HSE06+D3 run on H2As2ZrO6 in No. 164, same cell size and shape as H2P2ZrO6 (remark: doubtful: two programs disagree under rVV10) finished: calculated band gap Eg = 6.43 eV
DFT-r2SCAN run on ZnGa2GeN4 in No. 6 finished: mean bond length between the Ga site and its 4 nearest neighbours = 1.949 Å
optB88-vdW run on LaYPS in No. 160 finished: enthalpy of formation = -2.07 eV per atom
r2SCAN+rVV10 run on SnC2N2S2 in No. 2 (remark: without LO-TO splitting) finished: ω_max(Γ) = 2147 cm-1
DFT-r2SCAN run on GaB3As2BiSb in No. 8 finished: mass density = 6.386 g/cm³, mean distance to the closest neighbouring atom = 2.230 Å, cell parameter a = 12.50 Å, length of lattice vector b = 3.742 Å, lattice parameter c = 6.569 Å, conventional unit cell angle β = 99.59 °
DFT-PBEsol run on Ti4CN3 in No. 10 finished: θD from elastic constants = 855.4 K
DFT (LDA) run on RbIF6 in No. 166 (remark: doubtful: it includes the strain energy of another functional's geometry) finished: enthalpy of formation = -2.23 eV per atom
r2SCAN+rVV10 run on Au2CrO2 in No. 164, under biaxial strain of -0.5% in the (0001) plane finished: average volume per atom = 12.8 Å³/atom
PET-OMAD-S (machine-learned potential) run on Sr2LuWO6 in No. 12, +2.25% shear, axes [100] and [010] finished: softest optical mode frequency at q = 0 (negative if unstable) = 46.30 cm-1
DFT-PBEsol run on InBSb2 in No. 115, ε_[001] = -1.6%, uniaxial finished: average volume per atom = 25.2 Å³/atom
SevenNet-0 (machine-learned potential) run on TaMnIrAl in No. 216 finished: average volume per atom = 14.5 Å³/atom
r2SCAN+rVV10 run on Co3In2B2 in No. 65 finished: magnetization M = 0.42 μ_B/atom
r2SCAN+D3(BJ) run on I2Br in C2, +1% uniaxial strain along [010] finished: longest Br–neighbour distance in the first coordination sphere = 2.763 Å
DFT-r2SCAN run on CrFeCoPb in F-43m (remark: without LO-TO splitting) finished: ω_max(Γ) = 221 cm-1
DFT-r2SCAN run on SrHe2TiF6 in No. 225 finished: softest optical mode frequency at q = 0 (negative if unstable) = 36.74 cm-1, direction-averaged optical dielectric constant = 2.013, static refractive index n(0) averaged over directions = 1.419, ne − no = 0.000
MACE-MPA-0 (machine-learned potential) run on ScY2AlO6 in No. 12 finished: softest optical mode frequency at q = 0 (negative if unstable) = -36.06 cm-1